Simulation summary

crystal  symmetry  case  theory  result
(010)-oriented Rh2CaB2 surface  Fddd  4.6 Å thin film  HSE06  work function 4.23 eV
RbKCaH4  I4mm  neutral H vacancy (site 3 of 3), 35-atom cell, from the pure elements  PBEsol  formation energy 1.26 eV
Sn5STe4  R-3m  (11-20) surface, 6.6 Å film  PET-MAD-S 1.6 (machine-learned potential)  surface energy 0.39 J/m2
(110)-oriented CuLa4Mg surface  P4/mmm  10.4 Å thin film  r²SCAN  surface energy 0.77 J/m2